1. bismuth selenide iodide [Pnma], (010) face, 4.2 Å film: PBEsol γ_surf 0.24 J m⁻²
2. L12 MnNi3 [Pm-3m], (111) surface, 8.2 Å film: PBE γ_surf 1.98 J m⁻²
3. rock-salt lanthanum monophosphide, (110) face, 12.7 Å film: LDA+SOC (remark: doubtful: it includes the strain energy of another functional's geometry) γ_surf 1.36 J m⁻²
4. V3CN2 [P-3m1], (10-10) face, 10.1 Å film: LDA (remark: doubtful: it includes the strain energy of another functional's geometry) γ_surf 2.76 J m⁻²
5. AlB2P3 [P3m1], (11-20) face, 8.5 Å film: PBE γ_surf 0.83 J m⁻²
6. Fe5Co2 [C2/m], (110) face, 7.7 Å film: PET-OMat-S (machine-learned potential) γ_surf 2.64 J m⁻²
7. technetium [Fm-3m], (001) face, 21.3 Å film: PBE γ_surf 2.94 J m⁻²
8. AlSb [F-43m], (110) surface, 6.6 Å film: PW91 (remark: doubtful: it includes the strain energy of another functional's geometry) γ_surf 0.59 J m⁻²
9. ferroelectric lithium metatantalate, (11-20) face, 10.4 Å film: MACE-MPA-0 (machine-learned potential) γ_surf 1.15 J m⁻²
10. MoP [P-6m2], (11-20) surface, 4.8 Å film: LDA γ_surf 2.68 J m⁻²
11. diniobium pentoxide [Pmmn], (010) face, 19.5 Å film: MACE-MPA-0 (machine-learned potential) γ_surf 0.69 J m⁻²
12. trigonal Te [P3221], (0001) surface, 21.8 Å film: PBEsol γ_surf 0.47 J m⁻²
13. Ti2CN [P4/mmm], (110) face, 6.4 Å film: LDA (remark: doubtful: it includes the strain energy of another functional's geometry) γ_surf 1.97 J m⁻²
14. nickel monosilicide [Pmmn], (001) face, 9.4 Å film: PBE (remark: doubtful: it includes the strain energy of another functional's geometry) γ_surf 1.87 J m⁻²
15. Rb2PtC2 [P-3m1], (11-20) face, 5.5 Å film: PBE γ_surf 0.21 J m⁻²
16. MoNiSi [F-43m], (110) face, 4.0 Å film: SevenNet-l3i5 (machine-learned potential) γ_surf 1.94 J m⁻²
17. B2 ruthenium monoaluminide [Pm-3m], (110) face, 12.6 Å film: LDA (remark: doubtful: it includes the strain energy of another functional's geometry) γ_surf 2.69 J m⁻²
18. Ru [Fm-3m], (111) surface, 6.5 Å film: r²SCAN γ_surf 2.41 J m⁻²
19. η-AuSn4 [Ccce], (001) surface, 6.7 Å film: MACE-MPA-0 (machine-learned potential) γ_surf 0.37 J m⁻²
20. HfTi2N3 [I4/mmm], (110) face, 6.5 Å film: PET-MAD-S 1.6 (machine-learned potential) γ_surf 1.41 J m⁻²
21. CsCl-type ScAg, (110) face, 12.2 Å film: PBEsol (remark: doubtful: it includes the strain energy of another functional's geometry) γ_surf 1.30 J m⁻²
22. WMo [P21/m], (001) surface, 5.2 Å film: MACE-MPA-0 (machine-learned potential) γ_surf 3.13 J m⁻²
23. Ru2PtNi [C2/m], (010) face, 5.4 Å film: PBE γ_surf 2.38 J m⁻²
24. rock-salt ZrN [Fm-3m], (110) surface, 6.4 Å film: MACE-MPA-0 (machine-learned potential) γ_surf 2.39 J m⁻²
25. orthorhombic copper diselenide, (100) face, 7.5 Å film: PBEsol γ_surf 0.58 J m⁻²
26. NaO3Br [P213], (001) surface, 6.7 Å film: MACE-MPA-0 (machine-learned potential) γ_surf 0.21 J m⁻²
27. silicon(IV) oxide [Pna2_1], (100) face, 10.3 Å film: Vashishta (force field) γ_surf 0.28 J m⁻² [experiment: SiO2 (phase not stated): mean surface energy 0.287 J/m² (surface free energy in vacuo)]
28. tetraindium triselenide [Pnnm], (110) face, 9.3 Å film: PET-OMat-S+D3(BJ) (machine-learned potential) γ_surf 0.49 J m⁻²
29. CdHgZnTe3 [Imm2], (100) face, 4.5 Å film: PET-OMat-S (machine-learned potential) γ_surf 0.13 J m⁻²
30. B3N2P [Imm2], (100) face, 8.3 Å film: PBE (remark: doubtful: it includes the strain energy of another functional's geometry) γ_surf 0.85 J m⁻²
31. ZrTiSiGe [P2_1/m], (010) face, 7.4 Å film: PBEsol γ_surf 1.89 J m⁻²
32. B2 rhodium aluminide [Pm-3m], (110) face, 8.5 Å film: MACE-MPA-0 (machine-learned potential) γ_surf 1.86 J m⁻²